{"formula": "the reaction CH2CCH* → CHCCH* + H* on Ru(10-11)", "xc": "r2SCAN+rVV10//rev-vdW-DF2", "remark": "not checked against measurements", "ΔE_rxn (species adsorbed separately) [eV]": -0.50}
{"formula": "elementary step N2O* + * → N2* + O* on Ni(111)", "xc": "RPBE//rev-vdW-DF2", "remark": "not checked against measurements", "ΔE_rxn (species adsorbed separately) [eV]": -2.91}
{"formula": "β-Si3N4(0001) with 6.0 OH and 6.0 NH per nm², carrying the product of O-H* + Ru(EtCp)2 → O-Ru(EtCp)* + EtCpH", "case": "reaction Ru(EtCp)* + H2 → RuH* + EtCpH, 1.50 nm² cell", "xc": "rev-vdW-DF2//r2SCAN+rVV10", "remark": "not checked against measurements; a structure isn't fully relaxed; the slab has a lower form", "ΔE_rxn (separated reactants → separated products) [eV]": 3.61, "energy required to desorb the gaseous product [eV]": 3.48}
{"formula": "the reaction CH3C(O)CC(CH)O* → CH2C(O)CC(CH)O* + H* on Mo(110)", "xc": "optB88-vdW//rev-vdW-DF2", "remark": "not checked against measurements", "ΔE_rxn (species adsorbed separately) [eV]": 0.07}
{"formula": "amorphous SiO2 with 4.1 OH per nm²", "case": "reaction [C3H8Si]H* + RuO4 → [C3H8Si]ORuO2(OH)* at a full inhibitor layer of (dimethylamino)trimethylsilane (bound by SiMe3(NMe2) + H* → SiC3H9* + C2H7N; 2.8 per nm²), 1.45 nm² cell", "xc": "optB88-vdW//r2SCAN+rVV10", "remark": "not checked against measurements; one patch of a glass that a learned potential made; the slab has a lower form", "reaction energy from the separated reactants to the adsorbed products [eV]": -0.60}
{"formula": "hydrogenated amorphous SiCN with 39 atomic percent hydrogen (simulated as Si36N22C28H54)", "case": "reaction Si-C + H2 → Si-H + H-C of one molecule with one Si-C bond, at one 1.89 Å bond picked as typical, with the attacked Si bonded to 1 N and 3 C, and the leaving C to 4 Si at angles of 89°, 104° and 132° to the bond", "xc": "rev-vdW-DF2 on r2SCAN+rVV10 geometries", "remark": "the same calculation in r2SCAN+rVV10 missed its lab check on reaction energies; the glass is a bond-switching model", "reaction energy ΔE referenced to the isolated molecule and the bare glass, negative if favorable [eV]": 1.77}
{"formula": "clean W(110)", "case": "reaction Mo(NtBu)2(NMe2)2 → Mo(NtBu)2(NMe2)* + NMe2* (Mo(NtBu)2(NMe2)2 = bis(tert-butylimido)bis(dimethylamido)molybdenum), 1.48 nm² cell", "xc": "r2SCAN+rVV10", "remark": "not checked against measurements", "reaction energy from the separated reactants to the adsorbed products [eV]": -6.08}
{"formula": "MoO(NH2)(OH)(ad) → MoO(H2O)(NH)(ad) step on the Mo/N termination of β-Mo2N(001)", "xc": "optB88-vdW//rev-vdW-DF2", "remark": "this method puts whole depositions too far uphill", "ΔE_rxn (species adsorbed separately) [eV]": 0.78}
{"formula": "elementary step SiH3F* + * → SiH3* + F* on NbSi2(10-12) with Si termination", "xc": "RPBE//rev-vdW-DF2", "remark": "not checked against measurements", "ΔE_rxn (species adsorbed separately) [eV]": -0.04}
{"formula": "the reaction CH2NH2* → CH2* + NH2* on Si-terminated MnP-type RhSi(011) (axes b < a < c)", "xc": "RPBE//rev-vdW-DF2", "remark": "not checked against measurements", "ΔE_rxn (species adsorbed separately) [eV]": -0.46}
{"formula": "bond-breaking step that turns adsorbed CH3NH2 into adsorbed CH2NH2 plus hydrogen adatom on N/Ti-terminated TiN(100)", "xc": "optB88-vdW//rev-vdW-DF2", "remark": "not checked against measurements", "ΔE_rxn (species adsorbed separately) [eV]": 0.99}
{"formula": "reaction AlH(N(CH3)2)2* → Al(N(CH3)2)2* + H* on Al-terminated Al3Ta(110)", "xc": "RPBE//rev-vdW-DF2", "remark": "this method puts whole depositions too far uphill", "ΔE_rxn (species adsorbed separately) [eV]": 0.70}
{"formula": "amorphous WO3, OH coverage 4.1 nm⁻² (native WOx model)", "case": "reaction O-H* + MoCl5 → O-MoCl4* + HCl at a full inhibitor layer of (dimethylamino)trimethylsilane (bound by SiMe3(NMe2) + H* → SiC3H9* + C2H7N; 2.7 per nm²), 1.46 nm² cell", "xc": "rev-vdW-DF2//r2SCAN+rVV10", "remark": "not checked against measurements; a product has no bond to the surface, and might desorb; a surface atom is drawn up, over an unknown barrier; its electronic state is in doubt; may be too low, as electrons probably enter the slab's coarsely sampled conduction band; one patch of a glass that a learned potential made", "reaction energy from the separated reactants to the adsorbed products [eV]": -0.45}
{"formula": "elementary step SiH2* + * → SiH* + H* on Mo3Si(110) with Si termination", "xc": "RPBE//rev-vdW-DF2", "remark": "not checked against measurements", "ΔE_rxn (species adsorbed separately) [eV]": 0.28}
{"formula": "the reaction MoH* → Mo* + H* on Si-terminated hexagonal MoSi2(10-11)", "xc": "rev-vdW-DF2", "remark": "this method puts whole depositions too far uphill", "ΔE_rxn (species adsorbed separately) [eV]": -0.23}
{"formula": "the reaction Co(CH2CHCH2)(CO)* → Co(CO)* + CH2CHCH2* on Co/Si-terminated CoSi(100) precovered with 12.8 Si per nm²", "case": "1.17 nm² cell", "xc": "r2SCAN+rVV10//rev-vdW-DF2", "remark": "this method puts whole depositions too far uphill; the surface itself rearranges; the slab's lower magnetic state isn't used", "ΔE_rxn (species adsorbed separately) [eV]": -0.85}